Calculated properties

The point defect V_O in sinoite (N2OSi2) (spin state with total moment 0 μB for defect charge 0 and 1 μB for defect charge -1) was studied in HISS (remark: such values missed their lab check), where its relaxation energy (charge 0, from the geometry of charge -1) equals 1.15 eV, its Huang Rhys factor (charge 0, from the geometry of charge -1) equals 17, its effective phonon energy (charge 0, along the 0/-1 configuration coordinate) equals 58 meV, its relaxation energy (charge -1, from the geometry of charge 0) equals 1.02 eV, its Huang Rhys factor (charge -1, from the geometry of charge 0) equals 15 and its effective phonon energy (charge -1, along the 0/-1 configuration coordinate) equals 57 meV.

Within DFT-HSE06, interstitial Au in beta-Si3N4 (space group P63/m) (net spin 1 μB at charge -2 and 0 μB at charge -3) (remark: one charge is never the lowest (negative U); such values missed their lab check) is found to have a relaxation energy (charge -2, from the geometry of charge -3) of 1.02 eV, a Huang Rhys factor (charge -2, from the geometry of charge -3) of 16, an effective phonon energy (charge -2, along the -2/-3 configuration coordinate) of 57 meV, a relaxation energy (charge -3, from the geometry of charge -2) of 1.07 eV, a Huang Rhys factor (charge -3, from the geometry of charge -2) of 15 and an effective phonon energy (charge -3, along the -2/-3 configuration coordinate) of 65 meV.

Within DD-r²SCAN, the V_O–V_In center in GaInO4Zn (space group No. 10) (ordered-cation model, In site coordinated by 6 O at 2.19 Å on average and O site by 3 In and 1 Zn at 2.12 Å on average, total magnetization 1 μB (q = 0) and 0 μB (q = -1)) (remark: such values missed their lab check) is found to have a relaxation energy (charge 0, from the geometry of charge -1) of 1.18 eV, a Huang Rhys factor (charge 0, from the geometry of charge -1) of 36, an effective phonon energy (charge 0, along the 0/-1 configuration coordinate) of 28 meV, a relaxation energy (charge -1, from the geometry of charge 0) of 1.29 eV, a Huang Rhys factor (charge -1, from the geometry of charge 0) of 35 and an effective phonon energy (charge -1, along the 0/-1 configuration coordinate) of 33 meV.

Within HISS, the point defect Ni_i in GaN (spin state with total moment 1 μB for defect charge +1 and 0 μB for defect charge 0) (remark: such values missed their lab check) is found to have a relaxation energy (charge +1, from the geometry of charge 0) of 0.98 eV, a Huang Rhys factor (charge +1, from the geometry of charge 0) of 38, an effective phonon energy (charge +1, along the +1/0 configuration coordinate) of 23 meV, a relaxation energy (charge 0, from the geometry of charge +1) of 0.87 eV, a Huang Rhys factor (charge 0, from the geometry of charge +1) of 30 and an effective phonon energy (charge 0, along the +1/0 configuration coordinate) of 26 meV.

Within DFT-HSE06, the point defect C_i in m-HfO2 (spin state with total moment 1 μB for defect charge +1 and 0 μB for defect charge 0) (remark: such values missed their lab check) is found to have a relaxation energy (charge +1, from the geometry of charge 0) of 1.49 eV, a Huang Rhys factor (charge +1, from the geometry of charge 0) of 37, an effective phonon energy (charge +1, along the +1/0 configuration coordinate) of 36 meV, a relaxation energy (charge 0, from the geometry of charge +1) of 1.50 eV, a Huang Rhys factor (charge 0, from the geometry of charge +1) of 31 and an effective phonon energy (charge 0, along the +1/0 configuration coordinate) of 44 meV.

Within DD-r²SCAN, Ir on Al's site in α-Al2O3 (space group R-3c) (net spin 0 μB at charge 0 and 1 μB at charge -1) (remark: such values missed their lab check) is found to have a relaxation energy (charge 0, from the geometry of charge -1) of 1.93 eV, a Huang Rhys factor (charge 0, from the geometry of charge -1) of 27, an effective phonon energy (charge 0, along the 0/-1 configuration coordinate) of 66 meV, a relaxation energy (charge -1, from the geometry of charge 0) of 1.93 eV, a Huang Rhys factor (charge -1, from the geometry of charge 0) of 30 and an effective phonon energy (charge -1, along the 0/-1 configuration coordinate) of 58 meV.

Within DFT-r2SCAN, the point defect Ni_Ga in beta-Ga2O3 (6-coordinate Ga site, mean Ga–O bond length 2.00 Å, spin-only moments 1 μB (charge 0) and 2 μB (charge -1)) (remark: such values missed their lab check) is found to have a relaxation energy (charge 0, from the geometry of charge -1) of 0.92 eV, a Huang Rhys factor (charge 0, from the geometry of charge -1) of 17, an effective phonon energy (charge 0, along the 0/-1 configuration coordinate) of 45 meV, a relaxation energy (charge -1, from the geometry of charge 0) of 0.99 eV, a Huang Rhys factor (charge -1, from the geometry of charge 0) of 20 and an effective phonon energy (charge -1, along the 0/-1 configuration coordinate) of 43 meV.

The point defect Cu_Si in Si (spin state with total moment 1 μB for defect charge 0 and 0 μB for defect charge -1) was studied in HISS (remark: the spin is unsure; a lower electronic state was found; such values missed their lab check), where its relaxation energy (charge 0, from the geometry of charge -1) equals 0.24 eV, its Huang Rhys factor (charge 0, from the geometry of charge -1) equals 14, its effective phonon energy (charge 0, along the 0/-1 configuration coordinate) equals 17 meV, its relaxation energy (charge -1, from the geometry of charge 0) equals 0.46 eV, its Huang Rhys factor (charge -1, from the geometry of charge 0) equals 22 and its effective phonon energy (charge -1, along the 0/-1 configuration coordinate) equals 21 meV.

Within DFT-HSE06, the H_i–C_Ge center in Ge (total magnetic moment 1 μB for q = 0 and 0 μB for q = -1, metastable configuration at q = 0) (remark: it has rearranged away from the named sites; from an extrapolated curve; such values missed their lab check) is found to have a relaxation energy (charge 0, from the geometry of charge -1) of 0.25 eV and a Huang Rhys factor (charge 0, from the geometry of charge -1) of 20.

Within DFT-r2SCAN, Ga on Si's site next to a vacancy of Si in zinc-blende SiGe (space group F-43m) (an ordered alloy, net spin 1 μB at charge -2 and 0 μB at charge -3) (remark: the same atoms are lower as another defect; the pair isn't bound at some charges; one charge would lose its carrier to a band; such values missed their lab check) is found to have a relaxation energy (charge -2, from the geometry of charge -3) of 0.10 eV, a Huang Rhys factor (charge -2, from the geometry of charge -3) of 7.5, an effective phonon energy (charge -2, along the -2/-3 configuration coordinate) of 14 meV, a relaxation energy (charge -3, from the geometry of charge -2) of 0.11 eV, a Huang Rhys factor (charge -3, from the geometry of charge -2) of 8.0 and an effective phonon energy (charge -3, along the -2/-3 configuration coordinate) of 14 meV.

Within DFT-r2SCAN, the point defect V_N in AlN (spin state with total moment 0 μB for defect charge +1 and 1 μB for defect charge 0) (remark: such values missed their lab check) is found to have a relaxation energy (charge +1, from the geometry of charge 0) of 0.94 eV, a Huang Rhys factor (charge +1, from the geometry of charge 0) of 18, an effective phonon energy (charge +1, along the +1/0 configuration coordinate) of 45 meV, a relaxation energy (charge 0, from the geometry of charge +1) of 0.92 eV, a Huang Rhys factor (charge 0, from the geometry of charge +1) of 17 and an effective phonon energy (charge 0, along the +1/0 configuration coordinate) of 46 meV.

Within DFT-r2SCAN, the point defect W_Zr in monoclinic O2Zr (space group No. 14) (spin state with total moment 2 μB for defect charge 0 and 3 μB for defect charge -1) (remark: such values missed their lab check) is found to have a relaxation energy (charge 0, from the geometry of charge -1) of 1.21 eV, a Huang Rhys factor (charge 0, from the geometry of charge -1) of 33, an effective phonon energy (charge 0, along the 0/-1 configuration coordinate) of 32 meV and an effective phonon energy (charge -1, along the 0/-1 configuration coordinate) of 23 meV.

The point defect P_O in alpha-quartz O2Si (space group No. 154) (total magnetic moment 1 μB for q = +2 and 2 μB for q = +1, metastable configuration at q = +1) was studied in HISS (remark: it has rearranged away from the named sites; such values missed their lab check), where its relaxation energy (charge +2, from the geometry of charge +1) equals 1.91 eV and its relaxation energy (charge +1, from the geometry of charge +2) equals 3.53 eV.

Within HISS, the point defect Pd_Si in 4H-CSi (hexagonal Si site, spin moment 2 μB in charge state 0 and 3 μB in charge state -1) (remark: such values missed their lab check) is found to have a relaxation energy (charge 0, from the geometry of charge -1) of 0.30 eV, a Huang Rhys factor (charge 0, from the geometry of charge -1) of 4.2, an effective phonon energy (charge 0, along the 0/-1 configuration coordinate) of 63 meV, a relaxation energy (charge -1, from the geometry of charge 0) of 0.32 eV, a Huang Rhys factor (charge -1, from the geometry of charge 0) of 4.3 and an effective phonon energy (charge -1, along the 0/-1 configuration coordinate) of 66 meV.